DFT results

- tetragonal FeInPd6 (space group P4/mmm, No. 123), Mn on the Fe site (Mn_Fe), substitution level 1/4: DFT-PBEsol energy of substitution -0.48 eV